DFT results

tetragonal TiNi2Al3 in P4/mmm by sX-LDA → near-Fermi-level density of states (DOS, window half-width ≈ 0.2 eV) 0.329 states/eV per atom
Bi2Te3-type indium sesquitelluride in R-3m, +4.5% uniaxial strain along [11-20], other dimensions held by r2SCAN+D3(BJ) → mean NN distance 2.927 angstrom, minimum distance from Te to its nearest neighbors 2.881 angstrom, maximum first-shell bond length around tellurium 3.229 angstrom
orthorhombic Zr3TiPd2 in Amm2 by TM → ΔE_f -0.42 eV per atom
SrCa2P2 in P-3m1 by r2SCAN → elastic stiffness c13 29.71 GPa, elastic stiffness c33 53.54 GPa, elastic stiffness c44 35.76 GPa, VRH Poisson's ratio 0.259, longitudinal wave speed c_L in a polycrystal 5.402 km/s, aggregate shear-wave velocity V_S 3.079 km/s